otherwise H-terminated 3C-SiC(001)-(2×1) surface, reaction C2H2(g) → C2H2* (addition to dangling bonds; one C atom bonds to the bare site) at a bare Si atom, H adsorbed on a neighbouring Si atom, 1.52 nm² slab cell by transition-state theory on r2SCAN+rVV10 (remark: this method missed its lab check on barriers) -> base-10 logarithm of the per-site rate (s⁻¹, per free site) of barrier crossing from the gas at 1 Torr and 1100 °C 4.1, base-10 logarithm of the per-site rate (s⁻¹, per free site) of barrier crossing from the gas at 1 Torr and 1350 °C 4.1, base-10 logarithm of the per-site rate (s⁻¹, per free site) of barrier crossing from the gas at 1 Torr and 1600 °C 4.2
amorphous multicomponent oxide with In, Ga and Zn cations in a mole ratio of 4:2:3, O atom (bonded to 3 In and 1 Zn; 2.58 Å from the defect) at an O vacancy holding one H (charge -1; as H on metal; the missing O was bonded to 1 In, 1 Ga and 2 Zn; nearest metals Zn at 1.6 Å, Ga at 1.7 Å, Zn at 2.0 Å, In at 2.6 Å and Zn at 3.2 Å) by LAK on r2SCAN geometries (remark: such values missed their lab check; a learned potential made the glass; it may ionize in a larger cell; metals trap two of the electrons, and in HSE06 such forms are almost never as stable as charge +1) -> C_Q(¹⁷O) -2.42 MHz